Computed values

We ran r2SCAN on La4Cu6MgS10 (P-1) and found that its e⁻ polaron eff. mass is 1.3 m_e and its m* (hole polaron) is 1.6 m_e.